First-principles data

We ran PBE on pyrochlore La2Hf2O7 [Fd-3m] and found that its formation energy from the elements is -3.53 eV/atom.
We ran PBEsol on TaNbN(100) [P4/nmm] (4.7-Å-thick slab) and found that its average DOS within approximately ±0.2 eV of the Fermi level is 0.795 states/eV per atom.
When NbMoS₂Se₂ [P6̄m2] is calculated with GFN1-xTB (tight binding) (remark: doubtful: it relaxed to a cell whose proportions differ from the given one's by over 8%), the average DOS within approximately ±0.4 eV of the Fermi level is 0.582 states/eV per atom.
We ran LDA on IrNiSi₂(010) [Pmc2₁] (11.9-Å-thick slab) and found that its work function Φ is 4.69 eV.
We ran r²SCAN+D3(BJ) on α-gallium germanium telluride and found that its calculated band gap is 0.31 eV.
When LuYO₃(112̄0) [P3m1] (5.4-Å-thick slab) is calculated with CHGNet 0.3.0 (machine-learned potential), the surface energy γ is 1.34 J/m².
We ran PBEsol on a Sr atom occupying a La lattice site (Sr_La) (site 2 of 2) in LiLa₄AuO₈ [Cmmm] (1/8 substitution) and found that its lattice parameter a is 5.705 Å, its lattice constant b is 12.44 Å, its c is 5.707 Å, its avg. dopant–NN distance (4 neighbors) is 2.464 Å and its change in cell volume per atom is 0.658 %.
When a neutral Cu-site vacancy (V_Cu) (site 2 of 3) in PtCu₃Al₈ [C222] (supercell of 36 atoms) is calculated with RPBE, the average DOS within approximately ±0.4 eV of the Fermi level is 0.375 states/eV per atom.
We ran PBEsol on Br substituting for O (4-fold site) in tetragonal SrTiO3 [I4/mcm] (16.7% Br) and found that its lattice parameter a is 6.677 Å, its c is 7.176 Å, its avg. dopant–NN distance (2 neighbors) is 2.722 Å and its change in cell volume per atom is 35.01 %.
We ran PBEsol on MgZn₃CdO₅ [Cm] and found that its hole effective mass m_h* harmonically averaged over directions is 0.429 m0 and its enthalpy of mixing ΔH_mix from the Cm end members MgZn₄O₅ and MgCd₄O₅ is 7.325 meV atom⁻¹.
We ran optB88-vdW on SnGeN₂(010) [Ima2] (3.8-Å-thick slab) and found that its surface energy γ is 1.08 J/m².
When HfZrCN(112̄0) [R3m] (6.5-Å-thick slab) is calculated with SevenNet-0 (machine-learned potential), the surface energy γ is 2.52 J/m².
We ran PBEsol+D3 on neutral O at an interstitial site (Oᵢ) in zinc silicon nitride [R3m] (28-atom simulation cell, with respect to the elemental phases) (remark: doubtful: it includes the strain energy of another functional's geometry) and found that its ΔE_f is 0.00 eV.
When a neutral Ge self-interstitial (Geᵢ) in SnGe₇SSe₇ [Pm] (32-atom simulation cell, with respect to the elemental phases) is calculated with r²SCAN+rVV10, the ΔE_f is 1.82 eV.
We ran PET-OMat-S (machine-learned potential) on a neutral As-site vacancy (V_As) (site 1 of 4) in Ga₂Al₃As₄Sb [Cm] (30-atom simulation cell, with respect to the elemental phases) and found that its ΔE_f is 3.11 eV.
When Ge₃Sn₃N₈ [Pm] is calculated with PBE, the calculated band gap is 0.53 eV.
We ran PBE+D3 on KAgSb₂S₄(100) [C2] (10.2-Å-thick slab) (remark: doubtful: it includes the strain energy of another functional's geometry) and found that its surface energy γ is 0.29 J/m².
When the (10-10) surface of NbMo2 [P-3m1] (7.9 Å film) is calculated with AM05 (remark: doubtful: the cells may differ in a second way, such as a distortion that only some of them made, so their differences needn't come from the stated change), the surface energy γ is 2.78 J/m².
We ran PBEsol on Pt₂Pd₃(110) [Immm] (9.1-Å-thick slab) (remark: doubtful: it includes the strain energy of another functional's geometry) and found that its surface energy γ is 1.82 J/m².
When Mg₃SSe₂(101̄0) [P3̄m1] (13.1-Å-thick slab) is calculated with PBEsol, the E_vac − E_VBM is 4.37 eV.
We ran LDA on I substituting for S in a sheet of TiS2 (1 in 24) (remark: doubtful) and found that its work function Φ is 5.78 eV.
We ran HSEsol on LiGaSeS [Cm] and found that its calculated band gap is 1.08 eV.
We ran SevenNet-l3i5 (machine-learned potential) on the (110) surface of PtCu3 [Pmmm] (8.7 Å film) and found that its surface energy γ is 1.40 J/m².
We ran PBEsol on Sn substituting for In in InAlO3 [R32] (1 in 8) and found that its lattice parameter a is 5.209 Å, its c is 13.63 Å, its avg. dopant–NN distance (6 neighbors) is 2.129 Å and its change in cell volume per atom is 0.847 %.
We ran r²SCAN on a Ga atom occupying a Zn lattice site (Ga_Zn) in Cd₃ZnS₂Te₂ [Cmm2] (1/4 substitution) and found that its lattice parameter a is 8.642 Å, its lattice constant b is 8.728 Å, its c is 6.082 Å, its avg. dopant–NN distance (4 neighbors) is 2.535 Å and its change in cell volume per atom is 1.107 %.
We ran LDA on the (11-20) surface of CdHgS2 [P3m1] (8.4 Å film) and found that its calculated band gap is 1.45 eV.
We ran WC on an O atom occupying a N lattice site (O_N) in Li₂MnN₂ [P3̄m1] (1/18 substitution) and found that its net spin magnetic moment per cell is 26 Bohr magnetons and its largest on-site spin moment is 2.668 Bohr magnetons.
When Sb substituting for Se in BaNiSe2 [R-3m] (1 in 16) is calculated with PBEsol (remark: doubtful: the moment doesn't fit the electron count, so bands are partly filled on this k-mesh), the net spin magnetic moment per cell is 3.531 Bohr magnetons and the largest on-site spin moment is 1.055 Bohr magnetons.
We ran LDA on CuGaAl(110) [F4̄3m] (6.1-Å-thick slab) (remark: doubtful) and found that its average DOS within approximately ±0.2 eV of the Fermi level is 0.387 states/eV per atom.
We ran PBEsol on Nb substituting for Ti (site 2 of 3) in HfTi3C3N [R3m] (1 in 12) and found that its average DOS within approximately ±0.4 eV of the Fermi level is 0.216 states/eV per atom.
We ran PBE+D4 on La substituting for Ca in C15 CaAl2 [Fd-3m] (12.5% La) and found that its average DOS within approximately ±0.4 eV of the Fermi level is 0.501 states/eV per atom.
We ran r²SCAN on AgCuAu₃Sn₃ [Pm] and found that its average DOS within approximately ±0.4 eV of the Fermi level is 0.375 states/eV per atom.